Relaxed structures from a DFT study of these cases:
- C on O's site with added H near the interface of amorphous SiO2 on amorphous InGaZnO4
- C on O's site near the interface of amorphous SiO2 on amorphous InGaZnO4

They can include metastable forms and reference structures, such as a clean host or a free molecule. Learned potentials proposed many of the starting structures, and made any amorphous part.

A periodic cell (CGa20HIn20O149Si35Zn20, charge +4, net moment 1 μB), relaxed in r2SCAN:
246
Lattice="11 0 0 0 11 0 0 0 26.3236" pbc="T T T"
Si 9.371 10.098 0.154
O 6.716 1.797 0.379
Zn 0.582 5.625 0.353
O 7.7 9.991 0.364
O 4.632 10.219 0.403
O 4.62 3.631 0.543
O 1.679 7.339 0.507
Zn 8.759 2.131 0.609
O 1.942 2.346 0.629
O 9.925 0.535 0.69
O 1.858 10.248 0.69
In 5.475 5.677 0.812
O 9.671 5.83 0.843
Ga 6.284 0.107 0.874
O 10.13 8.96 1.044
O 6.78 7.345 1.291
In 0.887 0.828 1.662
Zn 2.902 3.729 1.757
In 8.932 7.409 1.817
Ga 0.944 8.628 1.763
O 1.122 4.697 2.055
O 9.124 3.077 2.212
Zn 4.346 9.633 2.449
O 4.331 5.569 2.543
O 6.057 10.922 2.696
Ga 10.71 3.691 2.806
O 2.543 8.605 2.789
O 6.077 3.039 3.042
O 10.909 7.439 3.002
O 3.299 0.182 3.099
O 0.481 10.277 3.158
O 0.593 2.09 3.428
Zn 6.505 7.488 3.379
O 3.305 3.028 3.528
Zn 3.52 7.078 3.481
O 8.215 8.517 3.538
In 4.815 1.508 3.589
Zn 7.878 2.733 3.639
Ga 5.37 4.58 3.723
Zn 0.834 5.883 3.81
O 6.919 5.689 3.945
O 4.967 8.434 3.953
Ga 2.155 10.075 4.041
Zn 7.452 10.309 3.975
O 8.496 0.938 4.277
O 10.442 4.596 4.385
In 10.546 0.569 4.714
Ga 2.123 2.303 4.714
In 9.933 8.195 4.725
O 2.467 6.189 4.843
O 1.712 0.565 5.342
O 4.798 4.654 5.463
O 7.229 3.18 5.633
O 2.596 9.04 5.565
O 4.544 1.766 5.671
In 7.562 5.387 5.882
O 0.165 6.923 5.906
Zn 4.635 8.758 5.896
O 10.272 9.824 5.904
O 7.133 10.255 5.963
O 1.788 3.505 6.135
Zn 10.663 3.65 6.064
Ga 3.107 4.91 6.198
Ga 1.884 7.464 6.315
In 7.981 1.313 6.414
O 10.109 1.812 6.386
O 8.64 7.298 6.402
Ga 5.502 3.303 6.597
O 5.902 7.513 6.723
Ga 7.338 8.658 6.853
O 9.266 4.692 7.129
Ga 4.56 0.775 7.241
In 2.038 10.479 7.206
Ga 10.105 6.346 7.297
O 2.86 6.311 7.396
O 4.302 9.983 7.482
O 6.119 1.632 7.676
O 6.535 4.81 7.677
O 3.966 3.815 7.772
Zn 10.519 9.403 7.762
O 1.372 8.543 7.918
O 2.926 1.189 8.042
Ga 2.381 2.914 8.339
Zn 10.414 1.607 8.407
Zn 5.55 6.564 8.401
O 8.449 2.048 8.538
O 0.424 10.961 8.511
Ga 7.911 3.91 8.639
O 0.558 3.221 8.748
O 0.177 6.169 8.759
C 7.826 8.99 8.757
O 9.082 8.93 9.054
In 2.181 6.977 9.33
O 4.253 7.676 9.443
Ga 6.655 1.48 9.504
Zn 4.753 4.084 9.723
Ga 10.74 4.617 9.685
O 7.04 9.225 9.722
In 4.64 9.61 9.79
O 6.564 3.295 9.941
O 8.892 4.877 9.889
O 5.082 0.585 10.023
O 3.11 2.997 10.148
Zn 0.98 9.88 10.199
O 6.272 6.239 10.355
O 3.47 5.554 10.497
O 2.814 10.184 10.85
O 10.403 10.648 10.944
O 7.593 0.674 11.016
O 1.309 8.051 10.969
In 3.217 1.19 11.104
Ga 7.887 5.876 11.178
O 0.544 5.023 11.291
Ga 4.735 6.719 11.318
In 8.774 9.489 11.287
H 6.827 0.359 11.534
O 9.741 2.625 11.458
Zn 2.354 4.23 11.467
O 8.968 7.303 11.667
O 1.344 1.807 12.04
In 7.751 2.756 11.968
O 4.79 8.525 11.996
Ga 10.641 1.108 12.062
O 5.705 2.502 12.355
In 0.203 6.936 12.356
O 7.526 4.75 12.588
Zn 10.617 3.936 12.661
In 2.745 9.006 12.809
O 4.553 5.749 13.039
O 7.655 9.473 13.002
O 3.614 1.105 13.163
O 2.424 4.241 13.415
O 2.205 6.938 13.35
O 9.889 0.105 13.488
Ga 5.79 9.161 13.541
O 5.979 0.139 13.576
Si 5.135 1.538 13.573
O 10.386 8.476 13.578
O 10.227 5.578 13.658
Zn 8.522 7.785 13.663
O 1.352 10.219 13.734
Si 3.109 5.673 13.879
In 5.904 4.273 13.955
Zn 7.898 0.181 14.126
O 8.208 2.134 14.07
In 1.967 2.162 14.086
O 10.844 2.68 14.106
Si 10.834 9.927 14.165
O 6.584 7.642 14.351
O 4.116 9.226 14.508
O 5.135 2.541 14.809
Si 9.485 2.578 15.012
Si 9.781 5.502 15.225
O 8.643 6.68 15.425
O 3.446 5.646 15.452
O 9.142 4.063 15.558
O 6.395 5.259 15.612
Si 6.972 6.721 15.651
O 10.379 9.997 15.73
O 2.08 2.129 16.053
O 0.067 5.771 16.128
Si 4.07 9.735 16.085
O 9.779 1.549 16.214
O 5.433 10.596 16.24
O 2.771 10.613 16.418
O 7.919 10.817 16.393
Si 9.543 0.014 16.678
O 4.404 3.746 17.049
Si 3.594 5.12 17.004
O 6.611 7.476 17.015
O 4.186 8.518 17.122
Si 2.474 1.049 17.163
Si 6.529 0.189 17.256
O 6.327 1.783 17.406
O 2.094 4.96 17.597
Si 0.592 5.551 17.639
Si 4.979 2.545 17.944
O 4.448 6.133 17.934
Si 5.229 7.533 17.877
O 3.805 1.429 18.019
O 1.266 0.897 18.218
O 9.907 10.772 18.211
O 0.596 7.025 18.303
O 10.584 4.577 18.454
O 6.506 10.496 18.718
Si 10.919 0.73 19.071
O 10.071 2.096 19.256
O 5.728 8.059 19.327
O 5.376 3.13 19.405
Si 10.336 3.608 19.727
O 2.635 8.071 19.654
Si 1.159 7.404 19.755
Si 5.877 9.58 19.904
O 4.356 9.962 20.326
O 3.133 4.122 20.355
O 0.282 0.087 20.497
O 0.181 8.458 20.492
O 0.659 3.531 20.644
Si 4.699 3.893 20.639
O 1.279 6.061 20.639
O 9.1 4.155 20.661
O 5.322 5.375 20.894
Si 3.359 8.825 20.897
Si 1.773 4.594 21.061
O 6.703 9.669 21.287
Si 0.642 9.766 21.339
O 2.209 9.603 21.728
O 4.088 7.671 21.811
O 4.87 3.01 21.992
Si 5.042 6.399 22.109
Si 8.783 3.947 22.226
O 7.447 3.094 22.492
O 6.492 6.958 22.545
O 6.045 0.813 22.74
O 1.954 4.628 22.668
O 10.868 9.831 22.741
Si 6.76 10.366 22.764
Si 6.04 2.404 22.914
O 10.081 3.281 22.921
O 8.923 8.059 22.949
O 8.349 10.652 22.988
O 8.583 5.38 23.082
O 4.405 5.498 23.344
Si 7.897 6.873 23.278
Si 9.444 9.549 23.379
Si 2.964 4.931 23.863
O 6.175 9.484 23.992
O 5.712 2.753 24.476
Si 10.576 3.231 24.455
O 0.745 2.122 24.638
O 2.963 3.552 24.759
O 2.428 6.181 24.779
O 7.651 6.878 24.912
O 10.954 4.712 25.042
O 9.662 9.661 24.979
O 2.95 8.971 25.086
O 3.026 0.785 25.167
Si 2.214 2.22 25.329
O 9.175 2.959 25.285
In 8.755 5.089 25.498
Si 2.868 7.447 25.685
In 6.317 8.382 25.676
Si 3.102 10.352 25.943
Si 5.913 3.09 26.027
O 4.453 7.212 26.133
O 6.891 4.41 26.218

A periodic cell (CGa20HIn20O149Si35Zn20, charge +5), relaxed in r2SCAN:
246
Lattice="11 0 0 0 11 0 0 0 26.3236" pbc="T T T"
Si 9.372 10.054 0.049
Zn 0.781 5.69 0.16
O 6.728 1.861 0.31
O 7.713 9.977 0.332
O 9.871 0.554 0.439
Zn 8.754 2.13 0.357
O 1.95 2.32 0.494
O 4.64 3.698 0.523
O 1.851 7.408 0.503
O 4.602 10.358 0.463
O 1.896 10.326 0.643
Ga 6.301 0.152 0.732
O 9.9 5.944 0.783
In 5.54 5.696 0.941
O 10.229 9.072 1.02
O 6.973 7.315 1.318
In 0.727 0.895 1.444
O 9.119 3.407 1.749
Zn 2.934 3.608 1.685
Ga 1.143 8.747 1.666
In 9.158 7.452 1.845
O 1.289 4.759 1.883
Ga 10.73 3.852 2.514
Zn 4.531 9.663 2.454
O 6.199 0.055 2.574
O 4.475 5.65 2.701
O 2.716 8.797 2.758
O 0.157 7.58 2.907
O 0.334 2.167 3.011
Zn 7.954 2.841 3.109
O 6.107 3.208 3.071
O 0.581 10.405 3.097
O 3.232 2.65 3.335
Zn 6.796 7.611 3.423
Zn 3.593 7.188 3.543
O 8.502 8.655 3.5
Zn 1.02 5.935 3.572
Zn 7.795 10.487 3.623
In 4.998 1.581 3.683
Ga 5.58 4.759 3.909
O 5.146 8.371 3.901
O 8.538 1.234 4.021
Ga 2.21 10.26 4.033
O 3.962 10.803 3.999
O 10.486 4.829 4.059
O 7.081 5.86 4.133
In 10.48 8.681 4.526
In 10.626 0.977 4.594
O 2.39 6.418 4.861
Ga 2.596 2.399 5.051
O 1.679 0.8 5.274
Zn 4.871 9.507 5.411
O 1.741 9.193 5.471
O 6.865 10.128 5.492
O 4.752 4.844 5.558
O 7.023 3.509 5.661
O 9.936 10.258 5.681
O 4.347 2.033 5.753
Zn 10.709 4.159 5.835
O 1.781 3.779 5.981
In 7.473 5.57 6.143
O 10.94 7.267 6.077
In 8.093 1.865 6.205
O 10.153 2.324 6.18
Ga 3.047 5.13 6.217
Ga 1.753 7.615 6.403
C 7.393 10.82 6.416
Ga 5.363 3.424 6.73
O 4.101 10.128 6.997
O 9.317 5.161 7.065
O 6.643 7.302 7.125
In 1.936 10.589 7.151
O 2.806 6.502 7.393
Zn 10.179 9.783 7.566
O 7.452 10.364 7.621
Ga 4.53 0.764 7.676
O 6.002 1.854 7.658
Ga 10.16 6.71 7.655
O 3.855 3.984 7.913
O 6.453 4.737 7.922
O 2.808 1.255 8.139
Ga 7.463 8.533 8.145
Zn 10.45 1.87 8.15
O 9.277 8.24 8.23
O 1.469 8.729 8.202
O 0.231 0.155 8.257
O 8.48 2.201 8.408
Ga 2.436 2.987 8.583
Zn 5.625 6.457 8.61
O 0.628 3.28 8.83
Ga 7.821 3.895 8.862
O 0.363 6.159 8.904
Ga 6.803 1.34 9.312
In 2.311 6.992 9.411
O 5.141 0.352 9.516
O 4.351 7.596 9.476
Ga 10.791 4.642 9.757
Zn 4.86 4.045 9.879
O 6.964 8.792 9.874
O 8.932 4.867 9.953
O 6.614 3.085 10.085
Zn 1.019 9.569 10.052
In 4.911 9.403 10.192
O 3.246 2.907 10.332
O 3.445 5.497 10.61
O 6.215 5.911 10.569
O 7.664 0.426 10.759
O 10.379 10.288 10.779
O 2.921 10.033 10.869
In 3.179 1.033 11.142
In 8.599 9.276 11.125
O 1.434 7.921 11.166
H 6.862 0.308 11.311
Ga 7.898 5.727 11.343
O 0.543 4.854 11.407
O 9.67 2.394 11.466
Ga 4.732 6.527 11.518
Zn 2.383 4.157 11.595
O 8.966 7.168 11.733
Ga 10.585 0.817 11.863
O 1.276 1.559 11.997
In 7.682 2.499 12.018
O 5.758 1.665 12.095
O 4.8 8.341 12.149
In 0.245 6.767 12.464
Zn 10.556 3.709 12.666
O 7.505 4.494 12.664
In 2.706 8.852 12.905
O 7.604 9.369 12.956
O 3.584 0.867 13.209
O 4.575 5.559 13.168
O 9.889 10.921 13.381
Si 5.143 1.246 13.544
O 2.434 4.047 13.522
O 2.224 6.745 13.466
O 10.155 5.406 13.652
Zn 8.566 7.759 13.712
O 10.447 8.307 13.681
Ga 5.787 9.001 13.725
O 1.357 10.137 13.808
Si 3.109 5.475 13.999
O 5.93 10.89 13.983
Zn 7.914 0.008 14.132
In 1.876 1.877 14.08
O 8.2 1.959 14.103
O 10.835 2.548 14.165
In 6.02 4.259 14.169
Si 10.826 9.811 14.173
O 6.689 7.532 14.472
O 5.219 2.474 14.552
O 4.075 9.001 14.629
Si 9.466 2.445 15.047
Si 9.811 5.355 15.245
O 3.522 5.522 15.544
O 8.741 6.581 15.538
O 9.107 3.939 15.57
O 10.32 9.922 15.715
O 6.485 5.202 15.826
Si 7.095 6.657 15.812
O 2.171 1.901 16.025
O 0.172 5.571 16.06
Si 4.027 9.491 16.218
O 9.734 1.436 16.265
O 7.891 10.663 16.45
O 5.381 10.332 16.459
O 2.738 10.377 16.561
Si 9.505 10.899 16.719
O 4.421 3.562 17.005
Si 3.669 4.975 17.083
O 6.68 7.432 17.145
Si 2.482 0.869 17.202
O 4.146 8.224 17.193
Si 6.521 0.02 17.341
O 6.295 1.62 17.412
Si 0.652 5.446 17.603
O 2.161 4.872 17.666
Si 4.966 2.395 17.97
O 4.594 5.907 18.038
Si 5.274 7.367 17.983
O 3.79 1.288 18.078
O 1.245 0.807 18.223
O 0.602 6.942 18.223
O 9.903 10.659 18.243
O 10.617 4.479 18.381
O 6.585 10.405 18.837
Si 10.905 0.649 19.079
O 10.072 2.021 19.237
O 5.353 3.056 19.398
O 5.736 7.959 19.422
O 2.617 7.995 19.61
Si 10.366 3.538 19.67
Si 1.128 7.355 19.686
Si 5.877 9.495 19.975
O 4.337 9.888 20.297
O 3.167 4.176 20.39
O 0.16 8.432 20.405
O 0.274 0.051 20.522
O 9.107 4.109 20.548
O 0.701 3.485 20.58
Si 4.725 3.863 20.631
O 1.209 6.026 20.596
O 5.424 5.314 20.897
Si 3.339 8.745 20.855
Si 1.761 4.588 21.041
Si 0.634 9.699 21.308
O 6.63 9.603 21.396
O 2.195 9.511 21.701
O 4.071 7.593 21.765
O 4.877 2.959 21.972
Si 8.79 3.911 22.111
Si 5.064 6.356 22.079
O 7.48 3.022 22.395
O 6.463 6.958 22.608
O 1.913 4.674 22.658
O 10.873 9.748 22.722
O 6.051 0.799 22.834
O 10.132 3.29 22.771
O 8.905 8.01 22.804
Si 6.754 10.349 22.836
Si 6.069 2.399 22.89
O 8.579 5.337 22.933
O 8.357 10.612 22.995
Si 7.932 6.801 23.198
O 4.408 5.461 23.298
Si 9.432 9.463 23.308
Si 2.975 4.929 23.823
O 6.194 9.521 24.12
Si 10.603 3.267 24.304
O 5.762 2.86 24.432
O 0.748 2.132 24.518
O 2.994 3.535 24.682
O 2.516 6.168 24.825
O 7.801 6.819 24.853
O 9.607 9.453 24.925
O 3.042 0.779 25.042
O 10.991 4.72 24.956
O 9.166 3.021 25.086
O 3.075 8.991 25.075
Si 2.22 2.208 25.203
In 8.843 5.09 25.578
Si 3.025 7.469 25.672
In 6.51 8.275 25.666
Si 3.153 10.398 25.892
Si 5.928 3.18 25.982
O 4.6 7.219 26.141
O 6.921 4.474 26.236

A periodic cell (CGa20HIn20O149Si35Zn20, charge +5), relaxed in r2SCAN:
246
Lattice="11 0 0 0 11 0 0 0 26.3236" pbc="T T T"
Si 9.364 10.092 0.153
Zn 0.584 5.615 0.341
O 6.704 1.792 0.39
O 7.693 9.976 0.371
O 4.625 10.211 0.424
O 1.681 7.33 0.523
Zn 8.746 2.133 0.605
O 1.924 2.328 0.629
O 4.617 3.633 0.556
O 9.908 0.53 0.7
O 1.853 10.239 0.707
In 5.478 5.673 0.801
O 9.669 5.819 0.845
Ga 6.282 0.098 0.872
O 10.129 8.962 1.051
O 6.786 7.338 1.3
In 0.859 0.818 1.654
Zn 2.895 3.698 1.742
In 8.933 7.407 1.802
Ga 0.948 8.621 1.759
O 1.127 4.688 2.052
O 9.132 3.058 2.218
Zn 4.349 9.631 2.453
O 4.376 5.595 2.557
O 6.067 10.925 2.701
Ga 10.715 3.685 2.801
O 2.543 8.603 2.796
O 10.906 7.433 3.002
O 3.316 0.175 3.121
O 6.088 3.037 3.05
O 0.477 10.273 3.172
O 0.593 2.079 3.426
Zn 6.504 7.476 3.372
O 3.307 3.022 3.522
Zn 3.524 7.08 3.482
O 8.218 8.509 3.537
In 4.822 1.511 3.588
Zn 7.888 2.728 3.643
Ga 5.389 4.582 3.726
Zn 0.839 5.876 3.802
O 6.942 5.689 3.96
O 4.98 8.437 3.956
Ga 2.158 10.073 4.043
Zn 7.454 10.303 3.978
O 8.499 0.93 4.29
O 10.449 4.587 4.382
In 10.552 0.563 4.722
Ga 2.124 2.293 4.704
In 9.937 8.193 4.717
O 2.471 6.182 4.838
O 1.712 0.558 5.345
O 4.806 4.65 5.46
O 7.234 3.176 5.634
O 2.603 9.033 5.56
O 4.566 1.755 5.672
In 7.559 5.386 5.894
O 0.168 6.924 5.891
Zn 4.642 8.755 5.899
O 10.253 9.817 5.905
O 7.146 10.25 5.969
O 1.789 3.5 6.117
Zn 10.67 3.64 6.06
Ga 3.111 4.901 6.193
Ga 1.888 7.456 6.307
In 7.986 1.315 6.419
O 10.111 1.803 6.389
O 8.646 7.294 6.399
Ga 5.504 3.296 6.593
O 5.916 7.509 6.721
Ga 7.348 8.656 6.866
O 9.267 4.688 7.108
In 2.059 10.467 7.209
Ga 4.572 0.77 7.252
Ga 10.114 6.333 7.278
O 2.86 6.303 7.389
O 4.306 9.979 7.469
O 6.136 1.622 7.676
O 6.537 4.804 7.674
O 3.967 3.808 7.763
Zn 10.53 9.402 7.761
O 1.372 8.535 7.896
O 2.932 1.188 8.03
Ga 2.386 2.909 8.343
Zn 10.423 1.599 8.419
Zn 5.555 6.573 8.407
O 8.458 2.045 8.532
O 0.441 10.957 8.501
Ga 7.906 3.901 8.643
O 0.561 3.222 8.736
O 0.18 6.156 8.736
C 7.847 8.99 8.767
O 9.104 8.931 9.055
In 2.178 6.978 9.321
O 4.248 7.681 9.429
Ga 6.652 1.475 9.516
Zn 4.754 4.085 9.73
Ga 10.737 4.614 9.682
O 7.061 9.224 9.73
In 4.653 9.596 9.837
O 6.56 3.292 9.93
O 8.89 4.889 9.867
O 5.071 0.58 9.999
O 3.114 2.995 10.142
Zn 0.975 9.891 10.22
O 6.261 6.23 10.344
O 3.467 5.553 10.485
O 1.289 8.05 10.935
O 2.814 10.183 10.863
O 10.398 10.689 10.921
O 7.589 0.679 11.017
In 3.216 1.193 11.11
Ga 7.883 5.878 11.17
O 0.545 5.03 11.279
Ga 4.73 6.711 11.324
In 8.799 9.498 11.313
O 9.737 2.649 11.445
Zn 2.35 4.226 11.465
H 6.835 0.364 11.554
O 8.962 7.303 11.656
O 1.349 1.827 12.03
In 7.75 2.753 11.986
O 4.795 8.526 11.987
Ga 10.64 1.136 12.065
O 5.696 2.498 12.335
In 0.208 6.942 12.347
O 7.519 4.753 12.577
Zn 10.612 3.955 12.661
In 2.755 9.024 12.836
O 4.55 5.748 13.03
O 7.66 9.472 13.013
O 3.61 1.104 13.164
O 2.211 6.951 13.333
O 2.414 4.253 13.409
O 9.877 0.111 13.466
O 10.38 8.496 13.537
Ga 5.799 9.159 13.546
O 5.98 0.141 13.556
Si 5.135 1.54 13.563
O 10.233 5.594 13.655
Zn 8.523 7.775 13.66
O 1.343 10.237 13.721
Si 3.105 5.681 13.876
In 5.904 4.282 13.965
O 8.203 2.136 14.071
In 1.967 2.171 14.088
O 10.837 2.671 14.081
Zn 7.889 0.18 14.157
Si 10.825 9.94 14.151
O 6.579 7.629 14.339
O 4.126 9.23 14.509
O 5.14 2.544 14.797
Si 9.486 2.58 15.007
Si 9.787 5.512 15.226
O 3.449 5.653 15.445
O 8.645 6.689 15.42
O 9.152 4.069 15.545
O 6.407 5.259 15.619
Si 6.974 6.726 15.653
O 10.365 9.997 15.712
O 2.074 2.144 16.052
O 0.071 5.781 16.129
Si 4.074 9.747 16.089
O 9.788 1.549 16.203
O 5.439 10.606 16.233
O 2.773 10.629 16.401
O 7.919 10.829 16.388
Si 9.546 0.017 16.674
O 4.408 3.753 17.041
Si 3.595 5.126 17.002
O 6.607 7.491 17.008
O 4.185 8.534 17.128
Si 2.472 1.059 17.16
Si 6.528 0.198 17.261
O 6.327 1.792 17.408
O 2.095 4.965 17.592
Si 0.594 5.556 17.643
Si 4.978 2.555 17.945
O 4.449 6.142 17.927
Si 5.228 7.543 17.878
O 3.805 1.437 18.013
O 1.265 0.9 18.213
O 9.912 10.773 18.205
O 0.598 7.027 18.31
O 10.584 4.58 18.453
O 6.503 10.501 18.72
Si 10.92 0.735 19.069
O 10.069 2.099 19.25
O 5.731 8.063 19.329
O 5.367 3.14 19.407
Si 10.332 3.61 19.725
O 2.633 8.07 19.664
Si 1.155 7.408 19.764
Si 5.875 9.584 19.908
O 4.354 9.963 20.33
O 3.125 4.134 20.363
O 0.281 0.095 20.496
O 0.177 8.465 20.495
O 0.651 3.536 20.648
Si 4.69 3.901 20.642
O 9.093 4.155 20.66
O 1.268 6.067 20.655
O 5.318 5.381 20.904
Si 3.355 8.829 20.904
Si 1.762 4.599 21.069
O 6.699 9.67 21.294
Si 0.639 9.774 21.339
O 2.205 9.61 21.734
O 4.083 7.678 21.824
O 4.859 3.017 21.997
Si 5.033 6.402 22.118
Si 8.775 3.945 22.223
O 7.439 3.099 22.5
O 6.481 6.961 22.567
O 6.035 0.817 22.743
O 1.943 4.624 22.679
O 10.86 9.842 22.741
Si 6.75 10.371 22.768
Si 6.031 2.408 22.913
O 10.072 3.275 22.92
O 8.917 8.06 22.956
O 8.336 10.652 23.007
O 8.58 5.378 23.092
Si 7.895 6.871 23.281
O 4.395 5.5 23.356
Si 9.44 9.552 23.378
Si 2.959 4.92 23.868
O 6.154 9.5 24.005
O 5.703 2.753 24.482
Si 10.568 3.218 24.45
O 0.734 2.106 24.64
O 2.955 3.539 24.768
O 2.427 6.159 24.809
O 7.652 6.876 24.921
O 10.948 4.698 25.045
O 9.662 9.656 24.982
O 2.945 8.962 25.101
O 3.021 0.774 25.179
Si 2.203 2.206 25.325
O 9.167 2.952 25.285
In 8.755 5.082 25.487
Si 2.869 7.437 25.694
In 6.316 8.374 25.662
Si 5.906 3.085 26.029
Si 3.096 10.343 25.954
O 4.458 7.215 26.143
O 6.891 4.401 26.229

A periodic cell (CGa20HIn20O149Si35Zn20, charge +7), relaxed in r2SCAN:
246
Lattice="11 0 0 0 11 0 0 0 26.3236" pbc="T T T"
Si 9.301 9.93 0.047
Zn 0.804 5.596 0.129
O 6.629 1.768 0.222
Zn 8.639 1.993 0.232
O 7.647 9.879 0.337
O 9.796 0.439 0.397
O 1.95 2.288 0.446
O 4.593 3.644 0.509
O 1.835 7.322 0.483
O 4.514 10.306 0.487
O 1.809 10.259 0.634
Ga 6.24 0.068 0.706
In 5.517 5.625 0.89
O 9.853 5.619 0.951
O 10.164 8.938 1.022
In 0.65 0.882 1.307
O 6.992 7.223 1.27
Ga 1.083 8.62 1.601
O 8.902 3.166 1.732
Zn 2.832 3.562 1.701
O 1.226 4.746 1.912
In 9.134 7.293 1.872
Ga 10.482 3.967 2.248
Zn 4.418 9.598 2.388
O 6.196 0.057 2.564
O 4.486 5.647 2.672
O 0.238 2.263 2.762
O 2.588 8.767 2.766
O 0.124 7.489 2.891
Zn 7.843 2.449 3.082
O 6.087 3.136 3.074
O 0.407 10.455 3.194
Zn 6.718 7.509 3.312
O 3.189 2.68 3.385
Zn 3.538 7.146 3.492
In 4.932 1.542 3.604
O 8.475 8.528 3.561
Zn 0.913 5.817 3.674
Zn 7.594 10.293 3.748
Ga 5.585 4.725 3.849
O 5.109 8.348 3.817
O 10.234 4.775 3.927
O 7.143 5.745 3.941
O 3.877 10.779 3.897
Ga 2.126 10.247 4.013
O 8.478 0.99 4.201
In 10.651 1.139 4.36
In 10.494 8.684 4.481
O 2.401 6.339 4.848
Ga 2.693 2.362 5.127
In 8.578 4.87 5.138
O 1.658 0.819 5.245
Zn 4.927 9.601 5.307
O 1.521 9.199 5.413
O 4.775 4.778 5.494
O 7.246 3.34 5.626
O 6.84 10.055 5.633
O 4.46 1.99 5.734
O 10.979 7.041 5.87
O 9.608 9.627 6.125
O 10.149 1.871 6.173
O 1.914 3.677 6.17
Ga 3.121 5.126 6.238
In 8.109 1.558 6.321
Ga 1.722 7.591 6.331
Ga 7.936 8.907 6.506
O 8.368 7.005 6.602
Ga 5.607 3.574 6.7
O 3.978 10.162 6.841
Zn 0.063 3.333 6.91
H 7.651 6.475 7.031
O 9.517 4.617 7.061
In 1.912 10.698 7.143
Ga 10.12 6.343 7.289
Ga 4.61 0.798 7.415
O 2.744 6.484 7.404
O 6.237 1.761 7.471
O 6.637 5.025 7.762
Zn 10.514 9.549 7.835
O 4.082 4.015 7.93
O 2.912 1.347 8.015
O 1.336 8.702 7.98
O 6.651 8.303 8.055
O 8.551 2.124 8.455
O 8.481 9.411 8.497
O 0.347 0.101 8.595
Ga 2.564 3.052 8.55
Ga 7.889 3.932 8.669
Zn 5.652 6.529 8.678
O 0.73 3.45 8.776
O 0.092 6.371 8.817
C 7.399 8.865 8.95
O 5.263 0.254 9.228
Ga 6.776 1.362 9.323
In 2.19 7.129 9.372
O 4.296 7.706 9.487
Zn 9.984 1.294 9.572
Ga 10.759 4.77 9.687
O 6.594 3.154 9.917
Zn 4.88 4.142 9.895
O 8.894 4.89 9.879
O 7.066 8.92 10.167
In 4.759 9.542 10.205
O 3.256 3.046 10.32
Zn 1.041 9.974 10.256
O 3.279 5.66 10.598
O 6.119 5.955 10.569
O 7.744 0.637 10.723
O 2.913 10.301 10.975
O 10.418 10.8 10.958
O 1.318 8.164 11.052
O 0.469 5.022 11.343
Ga 7.865 5.744 11.274
In 3.274 1.286 11.367
O 9.693 2.468 11.397
Ga 4.609 6.654 11.473
In 8.622 9.875 11.512
Zn 2.275 4.255 11.57
O 8.904 7.188 11.723
In 7.555 2.414 11.925
O 5.412 1.82 12.04
O 1.38 1.914 12.118
O 4.734 8.469 12.13
Ga 10.706 1.153 12.362
In 0.159 6.93 12.365
O 7.483 4.441 12.55
Zn 10.372 3.917 12.59
In 2.673 9.025 12.977
O 4.519 5.682 13.124
O 7.57 9.39 13.174
O 2.182 6.927 13.386
O 9.722 10.933 13.446
O 3.465 0.948 13.471
O 2.361 4.256 13.529
Si 5.046 1.348 13.588
O 10.159 5.517 13.643
Zn 8.473 7.679 13.646
O 10.351 8.363 13.666
Ga 5.736 9.039 13.738
O 1.198 10.249 13.717
O 5.861 10.982 13.881
O 8.108 2.007 14.045
O 10.704 2.502 13.977
Si 3.07 5.677 13.978
In 6.003 4.382 14.082
In 1.938 2.252 14.234
Si 10.724 9.836 14.213
Zn 7.749 0.077 14.388
O 6.545 7.462 14.401
O 5.247 2.589 14.554
O 4.042 9.085 14.651
Si 9.377 2.486 14.983
Si 9.785 5.447 15.232
O 9.133 3.992 15.499
O 3.47 5.709 15.524
O 8.665 6.634 15.492
O 6.469 5.197 15.813
Si 7.011 6.681 15.779
O 10.299 9.948 15.769
O 0.123 5.695 16.061
O 9.7 1.481 16.187
O 1.904 2.069 16.182
Si 3.997 9.628 16.229
O 5.378 10.444 16.42
O 2.719 10.559 16.478
O 7.86 10.757 16.471
Si 9.491 10.966 16.741
O 4.35 3.675 16.933
Si 3.617 5.099 17.05
O 6.595 7.517 17.07
Si 2.412 0.981 17.249
O 4.091 8.392 17.241
Si 6.474 0.13 17.368
O 6.26 1.73 17.384
O 2.116 4.971 17.633
Si 0.608 5.55 17.606
Si 4.93 2.531 17.916
O 3.762 1.416 18.041
O 4.542 6.022 18.006
Si 5.223 7.479 17.968
O 0.574 7.032 18.246
O 1.267 0.754 18.345
O 9.868 10.735 18.262
O 10.571 4.565 18.354
O 6.528 10.51 18.852
Si 10.877 0.694 19.135
O 10.07 2.087 19.183
O 5.333 3.213 19.321
O 5.734 8.037 19.398
Si 10.348 3.601 19.633
Si 1.1 7.423 19.717
O 2.6 8.04 19.657
Si 5.854 9.557 19.988
O 4.318 9.945 20.326
O 3.159 4.292 20.379
O 0.138 8.509 20.426
O 0.697 3.537 20.521
O 9.086 4.138 20.524
O 0.165 0.12 20.604
Si 4.718 3.961 20.597
O 1.157 6.086 20.62
O 5.431 5.399 20.899
Si 3.315 8.81 20.892
Si 1.733 4.644 21.02
O 6.625 9.61 21.403
Si 0.599 9.762 21.351
O 2.169 9.593 21.722
O 4.069 7.664 21.804
O 4.877 2.994 21.892
Si 8.773 3.897 22.078
Si 5.042 6.408 22.098
O 7.472 2.998 22.365
O 1.863 4.662 22.644
O 10.123 3.279 22.733
O 6.427 6.971 22.718
O 6.014 0.802 22.791
Si 6.04 2.403 22.829
O 8.882 7.992 22.755
O 10.851 9.756 22.777
Si 6.72 10.356 22.846
O 8.551 5.308 22.923
O 8.323 10.594 23.052
Si 7.938 6.779 23.191
O 4.365 5.466 23.272
Si 9.398 9.43 23.312
Si 2.952 4.886 23.785
O 6.129 9.559 24.146
Si 10.588 3.232 24.262
O 5.703 2.858 24.368
O 0.73 2.099 24.492
O 2.992 3.476 24.617
O 2.489 6.087 24.836
O 10.947 4.689 24.95
O 7.874 6.795 24.862
O 9.541 9.318 24.932
O 2.992 0.708 25.023
O 9.16 2.963 25.053
O 3.02 8.93 25.069
Si 2.214 2.164 25.154
In 8.803 5.013 25.551
Si 3.011 7.403 25.646
In 6.499 8.211 25.595
Si 5.858 3.123 25.927
Si 3.083 10.338 25.879
O 4.587 7.178 26.115
O 6.876 4.405 26.177
